Simulation summary

We ran r2SCAN on Nb3AsSe3 (#176) and found that its density of states within about 0.4 eV of the Fermi level is 0.435 states/eV per atom.

When a neutral Pt vacancy (site 1 of 2) in K3Pt2O4 (#63) (36-atom cell) is calculated with r2SCAN, the density of states within about 0.4 eV of the Fermi level is 0.576 states/eV per atom.